Calculated properties

Compound	Symmetry	System	Theory	Remark	Result	experiment
Mn$_2$Rh$_2$Co$_2$AlGa	P$\bar{4}$m2	(2+2) SL	DFT-LDA	-	cell volume per atom 11.9 Å³/atom	-
ordered Zr$_{0.5}$Ti$_{0.5}$O$_2$	Pmmm	(1+1) SL	DFT (PBEsol)	-	cell volume per atom 11.6 Å³/atom	-
NbCd3	Pm-3m	-	DFT (PBEsol)	-	DOS near E$_F$ (about ±0.4 eV) 0.469 states/eV per atom	-
Y$_8$ON	C2	(1+1) SL	r2SCAN-L	-	calculated band-gap energy 0.00 eV	-
Sr$_2$Li$_2$BiSbTe$_6$	Pm	(1+1) SL	r2SCAN meta-GGA	-	calculated band-gap energy 1.28 eV	-
MnCoGe	P6$_3$/mmc	-	DFT (PBEsol)	-	magnetic moment per atom 0.95 μB per atom	saturation moment per atom 0.9 μB (Ni2In type)
HgGeBi$_2$	I$\bar{4}$2d	-	TPSS	doubtful: it includes the strain energy of another functional's geometry	formation enthalpy 0.22 eV per atom	-
NiO$_2$	-	atomically thin sheet, bilayer, parallel stacking, O above subsurface O	r2SCAN+D3(BJ)	-	calculated direct band gap 1.796 eV	-
Zr$_6$Ge$_2$N	P$\bar{3}$1m	-	r2SCAN+rVV10	-	DOS near E$_F$ (about ±0.4 eV) 0.761 states/eV per atom	-
SnAsSe$_3$	-	atomically thin sheet, 2L, θ = 180°, Se atop Se	r2SCAN meta-GGA	-	DOS near E$_F$ (about ±0.2 eV) 0.483 states/eV per atom	-
Pb$_2$Sn$_4$S$_4$TeSe	Cm	(1+1) SL	DFT (PBEsol)	-	electron effective mass 0.25 m₀	-
LaAg$_2$AlPb	I4mm	(1+1) SL	r2SCAN meta-GGA	-	cell volume per atom 23.7 Å³/atom	-
TaMo3	Immm	-	DFT (PBEsol)	-	cell volume per atom 15.8 Å³/atom	-
Hf$_2$ZnN	Cmcm	-	DFT (PBEsol)	-	calculated band-gap energy 0.00 eV	-
In4HgSeTeS	P2/m	1 + 1 superlattice	r2SCAN meta-GGA	-	DOS near E$_F$ (about ±0.4 eV) 0.321 states/eV per atom	-
InSeH	Pm	-	MS0	doubtful: it includes the strain energy of another functional's geometry	formation enthalpy -0.36 eV per atom	-
Cd$_2$C$_3$	C2/m	-	r2SCAN meta-GGA	-	mass per unit volume 5.731 g cm⁻³; mean distance to the closest neighbouring atom 1.709 Å; unit-cell edge length a 6.799 Å; unit-cell parameter b 3.969 Å; lattice constant c 6.140 Å; lattice parameter β (conventional cell) 114.2 degrees	-
Ir$_2$SnPb	P$\bar{6}$m2	-	PET-OMat-S (machine-learned potential)	-	formation enthalpy 0.03 eV per atom	-
chalcopyrite MgSiSb$_2$	-	-	PET-OMat-S (machine-learned potential)	-	cell volume per atom 31.0 Å³/atom	-
In$_2$SeSH$_2$	P1	(1+1) SL	r2SCAN+D3(BJ)	-	cell volume per atom 23.3 Å³/atom	-
CuAsSe	Pnma	-	HSE06 hybrid DFT	doubtful: it includes the strain energy of another functional's geometry	formation enthalpy -0.22 eV per atom	-
Co2Ni2SnSi	Pmc21	1 + 1 superlattice	DFT (PBEsol)	doubtful: the average over energy may be far from the value at the Fermi level itself, and can even change the other way	DOS near E$_F$ (about ±0.4 eV) 0.978 states/eV per atom	-
NiAs-type SnCu	P63/mmc	-	PBEsol+SOC	doubtful: it includes the strain energy of another functional's geometry	formation enthalpy -0.07 eV per atom	-
BaSrOTe	P4/nmm	1 + 1 superlattice	DFT (PBEsol)	-	formation enthalpy -2.28 eV per atom	-